DFT results

## monoclinic HfO2 in P21/c, Mn(Hf) defect, charge -2, spin 5/2, about C1 symmetry, nucleus: Hf with 7 O at 1.96 to 2.28 Å, 3.83 Å from the atom with the most spin
HSE06 results
remark: hardly checked against measurements for such a metal; the isotropic part lacks core polarization
¹⁷⁷Hf HFC principal value Aii (lowest in magnitude): 2.04 MHz
hafnium-177 hyperfine interaction tensor eigenvalue with the middle absolute value: 2.07 MHz
principal component of A(¹⁷⁷Hf) with the largest absolute value: 2.38 MHz